{"formula": "Zn4KAs3", "sg": "P4/mmm", "xc": "PET-OMat-S (machine-learned potential)", "enthalpy of formation [eV atom⁻¹]": -0.29}
{"formula": "ZrSn2O4", "sg": "P4_2/mbc", "xc": "r2SCAN", "enthalpy of formation [eV atom⁻¹]": -2.32}
{"formula": "TaSn3S2Se6", "sg": "P3m1", "xc": "HSE06", "remark": "doubtful: it includes the strain energy of another functional's geometry", "enthalpy of formation [eV atom⁻¹]": -0.49}
{"formula": "Sn2CdTe3", "sg": "I4/mmm", "xc": "HSE06", "remark": "doubtful: it includes the strain energy of another functional's geometry", "enthalpy of formation [eV atom⁻¹]": -0.30}